Simulation summary

Ca₃Pd₂Sn₃(010) surface (C2/m, No. 12), slab thickness = 4.6 Å by r2SCAN meta-GGA -> surface energy 1.02 J/m²
Sr₂P(001) surface (Fd3̄m, No. 227), slab thickness = 12.5 Å by SevenNet-l3i5 (machine-learned potential) -> surface energy 0.36 J/m²
BeCu2I4 (I-42m), (101) surface, 21.0 Å film by DFT-LDA (remark: doubtful: it includes the strain energy of another functional's geometry) -> surface energy 0.21 J/m²
Hf₂Ni₂Ga(100) surface (P4/mbm, No. 127), slab thickness = 10.3 Å by SevenNet-0 (machine-learned potential) -> surface energy 1.79 J/m²